First-principles data

Compound	Symmetry	Case	Method	Result
SrCu2O3	Cmmm	(001) surface, ending in half a plane of Sr over Cu2O3	DFT (r2SCAN)	atom-projected moment m of the Cu atoms closest to the surface 0.51 μ_B
AgZnNiF6 (silver zinc nickel fluoride)	No. 15	(010)-oriented surface, terminated by Zn over 2 F and NiF2	r2SCAN+U	atom-projected moment m of the Ni atoms closest to the surface 1.72 μ_B; atom-projected moment m of the Ag atoms closest to the surface 0.53 μ_B